At the PET-OMAD-S (machine-learned potential) level, Zn substituting for Ga in MgIn9Ga2 (space group P4/mmm) (1 in 4) shows a substitution energy E_sub of 0.21 eV.
At the AM05 level, the point defect Ag_Ti in Ti₄O₅ (space group I4/m) (1 in 16) (remark: doubtful: it includes the strain energy of another functional's geometry) shows a substitution energy E_sub of 4.88 eV.
At the DFT (PBEsol) level, Na substituting for Sr in Sr2RuRhO6 (space group R-3) (1 in 6) shows a substitution energy E_sub of 3.44 eV.
At the DFT-LDA level, the point defect Ga_Zn in Rh₂ZnSn₄ (space group R3̄m) (1 in 4) (remark: doubtful: it includes the strain energy of another functional's geometry) shows a substitution energy E_sub of -0.26 eV.
At the DFT (PBEsol) level, the point defect Al_Si (next to 5 Hf, 3 Pd and 1 Si) in Hf₂PdSi₂ (space group C2/m) (1 in 12) shows a substitution energy E_sub of 0.80 eV.
At the r2SCAN meta-GGA level, the point defect Rh_Co in Zr₄CoP (space group P4/mcc) (1 in 4) shows a substitution energy E_sub of -1.24 eV.
At the r2SCAN meta-GGA level, the point defect Cd_V in TiVCl₆ (space group C2/m) (1 in 4) (remark: doubtful: it includes the strain energy of another functional's geometry) shows a substitution energy E_sub of 1.63 eV.
According to MS0, Ga substituting for Zn in ZnAlPS (space group R3m) (1 in 16) (remark: doubtful: it includes the strain energy of another functional's geometry) has a substitution energy E_sub of 1.87 eV.
At the r2SCAN meta-GGA level, the point defect C_N (site 2 of 2) in ScTi₅N₆ (space group C2/m) (1 in 24) shows a substitution energy E_sub of 1.73 eV.
At the DFT (PBEsol) level, the point defect Sr_La in LaScC (space group Pmmn) (1 in 12) shows a substitution energy E_sub of 0.50 eV.
According to BEEF-vdW, Ga substituting for In in Ca2Zn3In (space group Cm) (1 in 4) (remark: doubtful: it includes the strain energy of another functional's geometry) has a substitution energy E_sub of -0.20 eV.
At the rev-vdW-DF2 level, Br substituting for Te (site 4 of 4) in Ga8Te4SeS3 (space group Pm) (1 in 8) (remark: doubtful: it includes the strain energy of another functional's geometry) shows a substitution energy E_sub of 0.23 eV.
According to r²SCAN+rVV10, the point defect As_N (site 2 of 2) in orthorhombic ZnSiN₂ (1 in 16) has a substitution energy E_sub of 4.26 eV.
According to DFT (PBEsol), Cd substituting for Ag in Pd5AgSi (space group P4/mmm) (1 in 4) has a substitution energy E_sub of -0.97 eV.
According to r2SCAN meta-GGA, the point defect Sc_Mo in AlB2-type MoB₂ (1 in 8) has a substitution energy E_sub of -3.15 eV.
According to r2SCAN meta-GGA, the point defect Ni_Zn in Y₄ZnSe₃ (space group Pm3̄m) (1 in 4) (remark: doubtful) has a substitution energy E_sub of 0.61 eV.
At the r²SCAN+rVV10 level, the point defect Co_Fe in V₆FeIr (space group Pm3̄) (1 in 4) shows a substitution energy E_sub of -0.38 eV.
At the SevenNet-0 (machine-learned potential) level, In substituting for Zn in Zn2MnPN4 (space group Fmm2) (1 in 8) shows a substitution energy E_sub of 0.56 eV.
At the MACE-MPA-0 (machine-learned potential) level, the point defect Ga_Ge in Sr₂GeO₄ (space group P2₁/c) (1 in 4) shows a substitution energy E_sub of 1.31 eV.
At the TM level, the point defect Au_Cd (site 3 of 5) in MgCd₅S₄Te₂ (space group Cm) (1 in 15) (remark: doubtful: it includes the strain energy of another functional's geometry) shows a substitution energy E_sub of 1.77 eV.
At the DFT (PBEsol) level, the point defect Cd_Ga (site 2 of 3) in InGaN₂ (space group Pm) (1 in 6) shows a substitution energy E_sub of 3.28 eV.
According to BLYP, the point defect Pt_Ni (next to 3 Ge) in La₂Ni₂GeSi (space group P6̄m2) (1 in 8) (remark: doubtful: it includes the strain energy of another functional's geometry) has a substitution energy E_sub of -1.06 eV.
At the r²SCAN+SOC level, the point defect Ta_Nb (site 1 of 2) in HfNbN₂ (space group P6̄m2) (1 in 12) (remark: doubtful: it includes the strain energy of another functional's geometry) shows a substitution energy E_sub of 0.12 eV.
According to DFT (PBEsol), the point defect Au_Hg (site 5 of 5) in Hg₅SeTe₄ (space group Cm) (1 in 15) has a substitution energy E_sub of 0.49 eV.
At the DFT (PBEsol) level, the point defect Ga_In in Pd₂InSb (space group P6̄m2) (1 in 8) shows a substitution energy E_sub of 0.00 eV.
According to r2SCAN meta-GGA, the point defect Sc_Zr in Hf₄ZrCu (space group P4/mmm) (1 in 4) has a substitution energy E_sub of 0.05 eV.
According to PET-OMat-S (machine-learned potential), the point defect As_Ge (next to 4 Ni, 4 Pd and 1 Ti) in TiPdNi₂Ge₂ (space group P4mm) (1 in 8) has a substitution energy E_sub of -0.18 eV.
According to vdW-DF-C09, the point defect H_O (site 1 of 3) in K₂S₂O₅ (space group P2₁/m) (1 in 20) (remark: doubtful: it includes the strain energy of another functional's geometry) has a substitution energy E_sub of 3.51 eV.
According to PET-MAD-S 1.6+D3(BJ) (machine-learned potential), In substituting for Sb in tetradymite-type Sb2SeTe2 (space group R-3m) (1 in 14) has a substitution energy E_sub of -0.81 eV.
At the SCAN level, the point defect Pt_Mg in Mg₂SiO₄ (space group Fd3̄m) (1 in 16) (remark: doubtful: it includes the strain energy of another functional's geometry) shows a substitution energy E_sub of 7.84 eV.
According to PET-MAD-S 1.6 (machine-learned potential), the point defect Na_Ca (4-fold site) in Ca₅Ga₃ (space group Fmmm) (1 in 20) has a substitution energy E_sub of 0.57 eV.
At the DFT (PBEsol) level, a Rb-on-K substitution in K2Na2ThO4 (space group C2/m) (sublattice concentration 1/6) shows a substitution energy E_sub of 0.15 eV.